DFT results

Crystal  Space group  Case  Method  Electronic DOS in a window of about ±0.4 eV centered on the Fermi energy [states/eV per atom]  Spin polarization around the Fermi energy [%]  Total spin magnetic moment of the cell [μB]  Maximum site-projected spin moment [μB]
CaMnRuSi2  I-4m2, No. 119  gallium substitutional on silicon (GaSi), sublattice concentration 1/10  DFT-r2SCAN  0.485  -15.87  14.02  3.303